| Formula | Method | Remark | ΔG of adsorption at 200 °C and a pressure of 10 Pa, harmonic adsorbate model [eV] | ΔG of adsorption at 300 °C and a pressure of 10 Pa, harmonic adsorbate model [eV] | ΔG of adsorption at 400 °C and a pressure of 10 Pa, harmonic adsorbate model [eV] |
|---|---|---|---|---|---|
| TaBr4* on Al-terminated Al3Ta(110) | r²SCAN+rVV10//rev-vdW-DF2 | the same calculation in rev-vdW-DF2 missed its lab check on binding energies | -1.90 | -1.61 | -1.32 |
| CH3CHO adsorbed on Si-terminated IrSi(011) (axes b < a < c) | optB88-vdW//rev-vdW-DF2 | the same calculation in rev-vdW-DF2 missed its lab check on binding energies | -0.23 | 0.05 | 0.33 |